[r2SCAN meta-GGA] tetragonal Ca2Pd5Cu2In (P4/mbm, No. 127), tin dissolved at low concentration (remark: it replaces In): E_sol at the solubility limit = -0.01 eV, solute misfit volume = -0.5 Å³ per solute atom
[r2SCAN meta-GGA] monoclinic Ni3Sn4 (C2/m, No. 12), germanium dissolved at low concentration (remark: it replaces Sn): E_sol at the solubility limit = 0.29 eV, solute misfit volume = -6.0 Å³ per solute atom
[r2SCAN meta-GGA] cubic NiCu7 (Fm-3m, No. 225), germanium dissolved at low concentration (remark: it replaces Cu): E_sol at the solubility limit = 0.70 eV, solute misfit volume = 3.0 Å³ per solute atom
[r2SCAN meta-GGA] Ru2Si (Pnma), dilute B solute on Si's site: E_sol at the solubility limit = 1.20 eV, solute misfit volume = -4.7 Å³ per solute atom
[r2SCAN meta-GGA] CsCl-type FeCo, ruthenium dissolved at low concentration (remark: it replaces Co): E_sol at the solubility limit = 0.37 eV, solute misfit volume = 4.4 Å³ per solute atom, impurity moment μ_imp = 1.1 μ_B
[r2SCAN+rVV10] 1T-titanium(IV) selenide, aluminum dissolved at low concentration (remark: it replaces Ti): E_sol at the solubility limit = 0.50 eV, solute misfit volume = 0.9 Å³ per solute atom
[r2SCAN meta-GGA] cubic Ti7NbN8 (Fm-3m, No. 225), dilute O on the N site (ON): E_sol at the solubility limit = 0.27 eV, solute misfit volume = 1.0 Å³ per solute atom
[r2SCAN meta-GGA] orthorhombic V3CP (Cmcm, No. 63), titanium dissolved at low concentration (remark: it replaces V): E_sol at the solubility limit = 0.35 eV, solute misfit volume = 2.8 Å³ per solute atom